DFT results

crystal; symmetry; method; result
Zn11Fe6Sn6O32; R32, No. 155; r2SCAN+U; "mass density 6.00 g/cm3; energy above the lowest-energy combination of other phases 20 meV/atom"
CdPtO3; R-3; r2SCAN meta-GGA; "mass density 9.49 g/cm3; energy above the lowest-energy combination of other phases 55 meV/atom; energy of cohesion 3.95 eV/atom"